Calculated properties

a-Al₂O₃ with an OH site density of 7.2 sites/nm², reaction OH* + pyrrole → NC4H4* + H2O, simulation cell cross-section 1.11 nm² / ωB97M-V//r²SCAN+rVV10 (remark: r2SCAN+rVV10 missed its lab check on barriers; one patch of a glass that a learned potential made; other bonds change too; the slab has a lower form) / transition-state energy referenced to the reactants at infinite separation 0.08 eV
hydroxylated β-Ga2O3(010), with 5.8 terminal OH and 5.8 bridging OH per nm², reaction O-H* + O-Sn(NMe2)3* → (O)2Sn(NMe2)2* + HNMe2 (later ligand exchange; following O-H* + Sn(NMe2)4 → O-Sn(NMe2)3* + HNMe2; the grafted Sn is bonded to one O and one OH of the surface), 1.37 nm² cell / r²SCAN+rVV10 (remark: not checked against measurements) / energy of desorption of the gaseous product 1.66 eV
gas-phase reaction Ti(C5Me5)H(OMe)2 → Ti(C5Me5)(OMe) + MeOH / PBE0-D3(BJ) (remark: not checked against measurements; the saddle lies below the separated products; the products need a change of spin) / enthalpy of activation, ΔH‡, at T = 298 K for one step 219.8 kJ/mol / ΔS‡ (298 K, 1 bar), one step 1 J/(mol K)
subsurface interstitial O under the Ni-terminated δ-Ni2Si(100) surface, axes b < a < c, the most weakly bound atom of an adsorbed layer of 5.7 O atoms/nm² (3 per cell), with the others left on the surface, most stable site up to 2.15 Å deep / rev-vdW-DF2 / z(O) − z(top atoms of clean surface) -0.55 angstrom / shortest O–Si distance 1.67 angstrom / shortest O–Ni distance 1.86 angstrom / d(O–O) to the nearest other atom of the adlayer 2.64 angstrom / Bader charge of the oxygen atom -1.28 e
clean monoclinic HfO₂(001) surface, intact adsorbed EtOH, surface concentration Γ = 0.95 nm⁻² / r²SCAN on r²SCAN+rVV10 geometries (remark: the surface is metastable, as it has a lower form; at best metastable, as a reacted form is lower) / adsorption-induced vacuum level shift ΔE_vac (relative to the surface without adsorbate) -0.90 eV
amorphous InGaZnO4 of low density (4.75 g/cm³), O atom (bonded to 3 In; 3.54 Å from the defect) at an O vacancy holding one H (charge +1; as H on metal; the missing O was bonded to 2 In and 1 Zn; nearest metals In at 2.1 Å, Zn at 2.5 Å, In at 2.6 Å, Zn at 2.9 Å and Zn at 3.7 Å) / r²SCAN (remark: not checked against measurements; a learned potential made the glass; without the cell's charged background, about 0.2 eV higher per unit of positive charge; with the core hole its sign may differ) / initial-state O 1s core-level shift (CLS) from the mean O binding energy in the defect-free film 0.11 eV / O 1s binding energy shift in the initial-state approximation, relative to the same atom without the defect -0.12 eV
clean molybdenum (110) versus OH-terminated amorphous SiO₂ (4.1 OH/nm²), initial uptake of triethylaluminium with no inhibitor, precursor pressure at the surface 10 Pa / transition-state theory on r²SCAN+rVV10 (no better than guessing on published processes) (remark: this method missed its lab check on sticking probabilities; first steps on ideal surfaces, not a film's selectivity; one patch of a glass that a learned potential made; the slab has a lower form; this approach missed its lab check on selectivity; uptake on Mo(110) may be too high) / log10 uptake rate on Mo(110) minus log10 uptake rate on SiO₂ at 150 °C 0.0 / log10 uptake rate on Mo(110) minus log10 uptake rate on SiO₂ at 250 °C 0.0 / log10 uptake rate on Mo(110) minus log10 uptake rate on SiO₂ at 350 °C 0.0
gas-phase dissociative ionization e⁻ + InF3(py) → InF3 + pyridine⁺ + 2 e⁻, py: pyridine / PBE0-D3(BJ)//ωB97X-D3(BJ) (remark: not checked against measurements) / thermodynamic energy threshold E_thr at 0 K 10.52 eV